Calculated properties

| Crystal | Space group | System | Functional | Remark | Result |
|---|---|---|---|---|---|
| Ta2Co6B | Fm-3m | (111) facet, thickness t = 16.9 Å | SOGGA | doubtful: it includes the strain energy of another functional's geometry | surface energy 3.06 J/m² |
| GaAl2As3 | P3m1 | (11-20) facet, thickness t = 8.0 Å | r2SCAN | - | electron affinity 4.07 eV |